Computed values

DFT (r2SCAN) predicts that a substitutional Pb impurity at the Hf site in a-La18.18Hf18.18O63.64 (at.%) (site average) (remark: the same calculation in HSE06 failed its lab check; a learned potential made the glass) has a transition level above valence band (+1/0) of 0.08 eV, a transition level above valence band (0/-1) of 1.97 eV, a transition level above valence band (-1/-2) of 1.01 eV and a transition level above valence band (0/-2) of 1.49 eV.

r²SCAN with HSE06's shift gives a-(Bi2O3)0.484(HfO2)0.361(Nb2O5)0.156 (remark: a learned potential made the glass) a calculated Tauc gap of 3.702 eV and a refractive index at 633 nm of 2.306.

hybrid DFT (HSE06) gives Cl at an interstitial site in a-Hf16.67Si16.67O66.67 (at.%) (site-averaged, EF at the VBM, chemical potential referenced to molecular Cl2) (remark: this method failed its lab check; a learned potential made the glass) a formation energy (charge +1) of -0.83 eV, a formation energy (charge 0) of 1.05 eV and a formation energy (charge -1) of 2.29 eV.

hybrid DFT (HSE06) gives a substitutional H impurity at the N site in a-Si40N40O20 (at.%) (site average) (remark: this method missed its lab check in oxides; a learned potential made the glass; often inside a band) a vertical level above valence band (charge +1 to +2) of -0.30 eV and a vertical level below conduction band (charge +1 to +2) of 4.88 eV.